First-principles data

Calculations on neutral As_Ga (site 1 of 3) in trigonal Ga3In3P5As in P3m1 (vs. pure elements, 36 atoms/cell) with PBE (remark: doubtful) yield an energy of formation of 1.93 eV. With PBEsol, we obtain for a neutral Si vacancy in ZrSiS in P4/nmm (under -2.4% of biaxial strain in the (001) plane, 24-atom cell, from the pure elements) an energy of formation of 2.12 eV. Calculations on neutral Vac_Si (next to 3 Mo, 5 Si and 2 W) in orthorhombic ordered W0.5Mo0.5Si2 in Cmmm (vs. pure elements, 48 atoms/cell) with LDA yield an energy of formation of 2.92 eV. Calculations on neutral Vac_W (next to 6 Se) in trigonal ordered WS0.5Se1.5 in P3m1 (vs. pure elements, 24 atoms/cell) with PET-OMat-S+D3(BJ) (machine-learned potential) yield an energy of formation of 4.45 eV.